1. Co4RuWSi4 [Cmmm]: mBEEF (remark: doubtful: the cell and its end members may not have kept one structure) mixing energy relative to Co2WSi2 and Co2RuSi2 in the I4/mmm structure 16.50 meV per atom